Calculated properties

orthorhombic MgZn3STe3 (Pmm2) / MS0 / formation energy referenced to the Pmm2 phases of Mg4STe3 and Zn4STe3: -24.52 meV atom⁻¹